Computed values

KAlF4 (I-4m2, #119) by SCAN => hole mass (harmonic mean over directions) 3.511 m_e
Hf2ZrTiO8 (P2/m, #10), +1% axial strain in the [001] direction by PBEsol => hole mass (harmonic mean over directions) 2.035 m_e, energy relative to the unstrained cell 0.464 meV/atom, uniaxial stress, positive in tension 1.359 GPa